First-principles data

a shorted capacitor of polar (Pca21) Hf0.5Zr0.5O2 (001) between V(111) electrodes, 8 cation planes thick, ordered alloy, bcc V strained to fit the film, abrupt single-domain model, polarization counted from cubic fluorite, at the interface that the polarization points away from by r2SCAN+rVV10 (remark: not checked against measurements; an electrode reconstructed) -> distance from the film's outermost cations to the electrode's first plane 2.21 Å, buckling of the electrode's first plane 0.39 Å, Bader charge of the nearer half of the electrode 4.81 e/nm², mean Bader charge of the film's outermost O -1.34 e, greatest height of the film's O beyond its outermost cations 1.95 Å
wurtzite Ga0.67Sc0.33N(0001) film sandwiched between two Pd(111) electrodes under short-circuit boundary conditions, 8 cation layers, minority cation in zigzag chains, fcc Pd lattice-matched to the film, sharp interfaces, monodomain, interface at the head of P by r2SCAN+rVV10 (remark: not checked against measurements) -> distance from the film's outermost cations to the electrode's first plane 2.26 Å, buckling of the electrode's first plane 0.25 Å, Bader charge of the nearer half of the electrode -3.09 e/nm², mean Bader charge of the film's outermost N -1.63 e, greatest height of the film's N beyond its outermost cations -0.56 Å
T-phase (P4mm) PbZr0.5Ti0.5O3 (001) layer between two grounded Rh (001) contacts, 17 cation planes thick, ending in PbO, ordered alloy, fcc Rh strained to fit the film, single domain, at the interface that the polarization points toward by r2SCAN+rVV10 (remark: not checked against measurements; the electrode is strained by up to 6.0%; an interface reacted) -> distance from the film's outermost cations to the electrode's first plane 2.31 Å, buckling of the electrode's first plane 0.94 Å, Bader charge of the nearer half of the electrode -1.19 e/nm², mean Bader charge of the film's outermost O -1.15 e, greatest height of the film's O beyond its outermost cations -0.40 Å
tetragonal P42/nmc Hf0.5Zr0.5O2 (100) film sandwiched between Rh(110) electrodes under short-circuit conditions, 8 cation planes thick, ordered alloy, clamped to the polar phase's lattice, pseudocubic indices, fourfold axis in the plane along the polar phase's long axis, fcc Rh strained to fit the film, abrupt single-domain model, at the wider of its two interfaces by r2SCAN+rVV10 (remark: not checked against measurements; the film didn't stay uniform, so its phase and any polarization are only the starting ones; the film reconstructed here) -> distance from the film's outermost cations to the electrode's first plane 2.74 Å, buckling of the electrode's first plane 0.33 Å, Bader charge of the nearer half of the electrode 0.18 e/nm², mean Bader charge of the film's outermost O -1.20 e, greatest height of the film's O beyond its outermost cations 1.01 Å
(001)-oriented polar orthorhombic Hf0.5Zr0.5O2 (space group Pca2_1) between short-circuited (110)-oriented tungsten electrodes, 8 cation planes thick, ordered alloy, bcc W strained to fit the film, single domain, polarization counted from cubic fluorite, with Ge in place of all the outermost cations at its top interface, polarized away from the top interface, at the interface that the polarization points toward by r2SCAN+rVV10 (remark: not checked against measurements; an interface reacted) -> distance from the film's outermost cations to the electrode's first plane 2.59 Å, buckling of the electrode's first plane 0.34 Å, Bader charge of the nearer half of the electrode 0.12 e/nm², mean Bader charge of the film's outermost O -1.26 e, greatest height of the film's O beyond its outermost cations 0.95 Å
tetragonal P42/nmc ZrO2 (100) film sandwiched between Ir(110) electrodes under short-circuit conditions, 8 cation planes thick, clamped to the polar phase's lattice, pseudocubic indices, fourfold axis in the plane along the polar phase's long axis, fcc Ir strained to fit the film, abrupt single-domain model, at the wider of its two interfaces by r2SCAN+rVV10 (remark: not checked against measurements; the film reconstructed here) -> distance from the film's outermost cations to the electrode's first plane 2.73 Å, buckling of the electrode's first plane 0.27 Å, Bader charge of the nearer half of the electrode 0.07 e/nm², mean Bader charge of the film's outermost O -1.18 e, greatest height of the film's O beyond its outermost cations 1.00 Å
(0001)-oriented wurtzite Al0.67Sc0.33N between short-circuited titanium-terminated TiN(111) electrodes, 8 cation planes thick, ordered alloy with zigzag chains of the rarer cation, rock-salt TiN strained to fit the film, abrupt single-domain model, with Hf in place of all the outermost cations at its top interface, polarized toward the top interface, at the interface that the polarization points toward by r2SCAN+rVV10 (remark: not checked against measurements; the electrode is strained by up to 5.6%; the film reconstructed here) -> distance from the film's outermost cations to the electrode's first plane 2.66 Å, buckling of the electrode's first plane 0.05 Å, Bader charge of the nearer half of the electrode 2.77 e/nm², mean Bader charge of the film's outermost N -1.85 e, greatest height of the film's N beyond its outermost cations 1.25 Å
Ru(0001)/w-AlN(0001)/Ru(0001) junction in short circuit, 16 cation planes thick, hcp Ru strained to fit the film, abrupt single-domain model, at the interface that the polarization points toward by r2SCAN+rVV10 (remark: not checked against measurements) -> distance from the film's outermost cations to the electrode's first plane 2.50 Å, buckling of the electrode's first plane 0.04 Å, Bader charge of the nearer half of the electrode -5.50 e/nm², mean Bader charge of the film's outermost N -2.38 e, greatest height of the film's N beyond its outermost cations -0.62 Å
(0001)-oriented wurtzite Zn0.67Mg0.33O between short-circuited aluminum-terminated RuAl(001) electrodes, 8 cation planes thick, ordered alloy with zigzag chains of the rarer cation, CsCl-type RuAl strained to fit the film, abrupt single-domain model, at the interface that the polarization points toward by r2SCAN+rVV10 (remark: not checked against measurements; the electrode is strained by up to 5.9%; the film reconstructed here) -> distance from the film's outermost cations to the electrode's first plane 2.37 Å, buckling of the electrode's first plane 0.30 Å, Bader charge of the nearer half of the electrode 2.03 e/nm², mean Bader charge of the film's outermost O -1.46 e, greatest height of the film's O beyond its outermost cations 0.36 Å
a shorted capacitor of tetragonal (P4mm) BaTiO3 (001) between VN(001) electrodes, 16 cation planes thick, ending in TiO2 below and BaO above, rock-salt VN strained to fit the film, abrupt single-domain model, polarized away from the top interface, at the interface that the polarization points toward by r2SCAN+rVV10 (remark: not checked against measurements) -> distance from the film's outermost cations to the electrode's first plane 2.01 Å, buckling of the electrode's first plane 0.22 Å, Bader charge of the nearer half of the electrode 1.76 e/nm², mean Bader charge of the film's outermost O -1.27 e, greatest height of the film's O beyond its outermost cations -0.03 Å
a shorted capacitor of polar (Pca21) ZrO2 (001) between W(110) electrodes, 8 cation planes thick, bcc W strained to fit the film, abrupt single-domain model, polarization counted from cubic fluorite, with 1/2 O added for each outermost cation at its top interface, polarized away from the top interface, at the interface that the polarization points toward by r2SCAN+rVV10 (remark: not checked against measurements) -> distance from the film's outermost cations to the electrode's first plane 2.56 Å, buckling of the electrode's first plane 0.35 Å, Bader charge of the nearer half of the electrode 0.05 e/nm², mean Bader charge of the film's outermost O -1.26 e, greatest height of the film's O beyond its outermost cations 0.92 Å
shorted capacitor of tetragonal (P42/nmc) ZrO2 (100) between O-ended RuO2(100) electrodes, 8 cation planes thick, clamped to the polar phase's lattice, pseudocubic indices, fourfold axis in the plane along the polar phase's long axis, rutile RuO2 strained to fit the film, single domain, at the narrower of its two interfaces by r2SCAN+rVV10 (remark: not checked against measurements; an electrode reconstructed; an interface reacted; the film reconstructed here) -> distance from the film's outermost cations to the electrode's first plane 1.54 Å, buckling of the electrode's first plane 0.54 Å, Bader charge of the nearer half of the electrode -1.53 e/nm², mean Bader charge of the film's outermost O -1.10 e, greatest height of the film's O beyond its outermost cations 1.72 Å